Calculated properties

| Formula | Symmetry | System | Theory | Lattice constant a [Å] | Lattice constant b [Å] | Lattice constant c [Å] | Density [g/cm³] | Mean distance to the nearest neighbour [Å] | Shortest distance from Te to its first shell of neighbours [Å] |
|---|---|---|---|---|---|---|---|---|---|
| BiSb3SeTe5 | Cm | -1% biaxial strain in the (001) plane | r²SCAN+D3(BJ) | 7.312 | 4.222 | 20.86 | 6.705 | 3.011 | 2.980 |